Compound & Space group & System & Functional & Remark & Result & experiment \\
\hline
orthorhombic V$_2$SiO$_5$ & Fddd, #70 & - & Boltzmann equation in r2SCAN+U & without scattering by spins & κ$_{lat}$ anisotropy ratio (max/min) at 300 K from BTE calculations using r2SCAN with a Hubbard U correction 2.47; smallest principal value of the lattice thermal conductivity tensor at 300 K from the Boltzmann transport equation with r²SCAN+U 6.87 W/m-K; orientation-averaged phonon thermal conductivity at T = 300 K from r²SCAN+U Boltzmann transport calculations 13.20 W/m-K & - \\
Heusler Ni$_2$TaAl & - & - & Meep, on r2SCAN & - & extinction ratio of the wire grid at 248 nm 28.5 dB; transmission of the wire grid at 248 nm 53 % & - \\
hexagonal LaAuO$_2$ & P6$_3$/mmc, #194 & - & HSE06 & without LO-TO splitting & ω$_{max}$(Γ) 660 1/cm & - \\
SrLa2O4 & Cmce & gap: G0W0, wavelength: 193, period: 100, width: 30, height: 150 & r2SCAN with the gap of G₀W₀@r2SCAN, with independent particles & - & index of refraction of the film at 193 nm 2.54; extinction coefficient κ of the film at a wavelength of 193 nm 0.20 & - \\
CaCdF4 & P4/mmm & - & r2SCAN+rVV10 & - & static relative permittivity 7.3 & - \\
tetragonal Zn$_2$GeS$_4$ & I-4, #82 & temperature: 300 & r²SCAN & - & r2SCAN Boltzmann-transport lattice thermal conductivity κ$_l$ along the best-conducting direction at 300 K 11.55 W/m-K; isotopically pure average lattice thermal conductivity at 300 K (r2SCAN, BTE) 11.64 W/m-K; 4ph scattering rate Γ$_{4ph}$ normalised by the total rate for heat-carrying modes at 300 K (BTE with r2SCAN force constants) 6.6 %; MFP below which phonons contribute 50% of κ$_{lat}$ at 300 K (r²SCAN, BTE) 144.6 nm; κ$_{ph}$,a (300 K, r2SCAN BTE) 11.55 W/m-K; κ$_L$ along b at 300 K (r2SCAN, phonon BTE) 11.55 W/m-K & - \\
tetragonal Al$_2$TeSe$_2$ & I4$_1$md, #109 & - & HSE06 & - & computed energy band gap 3.19 eV & - \\
Zn2VIO7 & Pc & - & r²SCAN & - & E$_f$ -1.55 eV atom⁻¹ & - \\
Li11TiSb5 & Cm & - & r²SCAN & without LO-TO splitting & ω$_{max}$(Γ) 418 1/cm & - \\
rhombohedral CdIn$_3$Sb$_3$Te & R3m, #160 & - & r2SCAN+rVV10 & - & magnetization M 0.00 μB/atom & - \\
cubic Tm$_4$Os$_7$Ge$_6$ & Im-3m, #229 & - & r²SCAN & - & r2SCAN electron-phonon resistivity at 300 K in the lowest-resistivity direction 113.33 micro-ohm cm & - \\
hexagonal Nb$_2$VB$_6$ & P6/mmm, #191 & (11-26) surface plane & r2SCAN+rVV10 & - & workfunction 4.47 eV & - \\
Magnéli phase V5O9 & P-1 & - & r²SCAN & - & magnetization M 0.50 μB/atom & - \\
monoclinic AgBi$_3$O$_6$ & P2/m, #10 & - & r²SCAN & - & calculated density 9.01 g cm⁻³; E$_{hull}$ (compound itself excluded from the hull) 49 meV per atom; atomization energy per atom 3.64 eV atom⁻¹ & - \\
GeSiTe3 & P-31m & - & the bands' velocities (r2SCAN, with PBEsol's spin-orbit correction) & - & Drude plasma frequency from r2SCAN, SOC-corrected where applicable 2.32 eV & - \\
defect chalcopyrite mercury gallium selenide & I-4, #82 & - & r²SCAN & - & E$_f$ -0.60 eV atom⁻¹ & - \\
Ga4GeSb2Te & I-4 & - & r²SCAN & - & shear modulus 34 GPa; Young's modulus of elasticity 84 GPa & - \\
monoclinic Ce$_5$Nb$_2$O$_{12}$ & C2/m, #12 & temperature: 300 & Boltzmann equation in PET-OMat, on a structure that the potential relaxed and DFT didn't & without scattering by electrons or spins & average κ$_L$ at 300 K (MLIP, BTE) 3.81 W/m-K; BTE-calculated κ$_{latt}$ in the direction of easiest heat flow at 300 K (ML interatomic potential) 4.23 W/m-K; lattice thermal conductivity along the least conductive direction at 300 K (BTE, machine-learned potential) 3.41 W/m-K; lattice thermal conductivity anisotropy ratio κ$_{max}$/κ$_{min}$ at 300 K (BTE, machine-learned potential) 1.24; isotopically pure mean κ$_L$ at 300 K (MLIP, BTE) 3.81 W/m-K; MLIP lattice thermal conductivity in the a direction at 300 K from the phonon BTE 3.77 W/m-K & - \\
trigonal stannic oxide & P3$_1$21, #152 & - & HSE06 & - & E$_f$ -1.33 eV atom⁻¹ & SnO2 (rutile, P42/mnm): formation enthalpy = -138.8 kcal/mol \\
Cu2 Er1 Ga2 & #129 & - & phonons alone in r2SCAN, at 300 K & - & electron MFP at 300 K (r²SCAN, incl. SOC correction if any) 6.9 nm; resistivity due to electron-phonon scattering at 300 K 15.14 micro-ohm cm & - \\
cubic Fe$_{10}$GaB$_3$ & Fm-3m, #225 & - & phonons alone in PBEsol, with the spins held in order, at 300 K & - & phonon-limited electron MFP at 300 K 3.5 nm; resistivity due to electron-phonon scattering at 300 K 120.79 micro-ohm cm & - \\
RbCO2N3 & Pm & (11-1) surface & r²SCAN & - & surface formation energy 0.09 J/m² & - \\
Ag3GeTe4 & Pm-3m & (111) surface & r2SCAN+rVV10 & - & surface formation energy 0.60 J/m² & - \\
YPt2In & P63/mmc & (10-11) surface & r²SCAN & - & surface formation energy 1.36 J/m² & - \\